Q: What does HSE give for a N_{C}-As_{C} pair in cubic diamond (C) (charge +1, spin 1/2, about Cs symmetry, nucleus: C with 4 C at 1.49 to 1.55 Å, 1.49 Å from the atom with the most spin)?
A: The isotropic HFCC for ¹³C is -17.3 MHz, the ¹³C anisotropic hyperfine parameter b (A∥ = a + 2b) is 0.73 MHz, the net spin within the atom's Voronoi cell is -0.007 electrons, the spin-up minus spin-down s occupation in the atom's PAW sphere is -0.003 electrons and the Np↑ − Np↓ in the atom's PAW sphere is -0.016 electrons.

Q: What does DD-PBE0 on HSE06 geometries give for a V_{C}-B_{C} pair in 3C-SiC (3C polytype, charge 0, spin 1/2, about Cs symmetry, nucleus: C with 4 Si at 1.86 to 1.89 Å, 3.56 Å from the atom with the most spin, mean of 2 alike)?
A: The isotropic HFCC for ¹³C is 15.6 MHz, the ¹³C anisotropic hyperfine parameter b (A∥ = a + 2b) is 3.14 MHz and the net spin within the atom's Voronoi cell is 0.030 electrons.